With HSE06, we obtain for W2IrCu (space group Fmmm) a calculated band gap E_g of 0.0 eV.
Calculations on Ta2CN (space group P3m1) ((0001) plane strained biaxially by -3%, remaining dimensions unchanged) with r²SCAN+rVV10 yield a calculated band gap E_g of 0.0 eV.
With revPBE0, we obtain for CdZnSeTe (space group Pmm2) a calculated band gap E_g of 2.2 eV.
Calculations on Cs2AuAs (space group Cmcm) ((001)-plane biaxial strain: -0.75%) with HSE06 yield a calculated band gap E_g of 1.5 eV.
With PBEsol, we obtain for SrTiIrGa (space group F-43m) a calculated band gap E_g of 0.4 eV.
With PBEsol, we obtain for Pb4CdSe5 (space group I4/m) a calculated band gap E_g of 0.5 eV.
Calculations on AuNO2F6 (space group P2/m) (at 0.5 GPa) with PBEsol+D3(BJ) yield a calculated band gap E_g of 1.5 eV.
Calculations on MgCd5S6 (space group P3m1) with DD-r²SCANH yield a calculated band gap E_g of 3.0 eV.
With HSE06, we obtain for LiScSn2O6 (space group R3) (uniaxially strained by +2.4% along [0001]) a calculated band gap E_g of 4.2 eV.
Calculations on CaSnBr4 (space group C2/m) with HSE06 yield a calculated band gap E_g of 3.3 eV.
With optPBE-vdW, we obtain for Nb6PdRh (space group Pm-3) a calculated band gap E_g of 0.0 eV.
With HSE06, we obtain for Al2CTe (space group P-4m2) a calculated band gap E_g of 0.0 eV.
With HSE06, we obtain for V2Ni (space group Fmmm) ((010)-plane biaxial strain: +2%) a calculated band gap E_g of 0.0 eV.
Calculations on Cs5F4Cl (space group C2/m) with LDA yield a calculated band gap E_g of 5.4 eV.
With HISS, we obtain for Ga2Se2Te (space group Immm) a calculated band gap E_g of 0.0 eV.
With rSCAN, we obtain for TiCo3B (space group Pm-3m) (in the unit cell of ZrCo3B) a calculated band gap E_g of 0.0 eV.
Calculations on PbCd3Se2S2 (space group C2) with HSE06 yield a calculated band gap E_g of 2.2 eV.
With HSE06, we obtain for ordered Cd0.25Zn0.75Se0.75Te0.25 (space group Cm) (uniaxially strained by +1.5% along [001]) a calculated band gap E_g of 1.2 eV.
With r²SCAN+SOC, we obtain for BaCu2InS4 (space group I222) a calculated band gap E_g of 0.0 eV.
Calculations on ordered AlP0.5Sb0.5 (space group P-4m2) ((110)-plane biaxial strain: +1%) with WC yield a calculated band gap E_g of 0.5 eV.
With HSE06, we obtain for CuAu-ordered CuInS2 (space group P-4m2) a calculated band gap E_g of 1.2 eV. Measurements on CuInS2 (chalcopyrite, I-42d) find a band gap of 1.5 eV.
With HSE06, we obtain for MgCuPtAl (space group F-43m) a calculated band gap E_g of 0.0 eV.
With r2SCAN, we obtain for Sc2InAlN4 (space group R3m) a calculated band gap E_g of 1.4 eV.
Calculations on Heusler MgNi2In (space group Fm-3m) with WC yield a calculated band gap E_g of 0.0 eV.